Calculated properties

[HSE] tetragonal Al2Ga3N2P3 (No. 119), neutral antisite N on the P sublattice (next to 4 Ga), 50-site supercell, all Δμ = 0 relative to the elemental phases: defect formation energy = 0.10 eV
[HSE12s] orthorhombic TiWNb2Si4 (No. 25), substitutional Ta on the W site, sublattice concentration 1/4: density of states within about 0.4 eV of the Fermi level = 0.357 states/eV per atom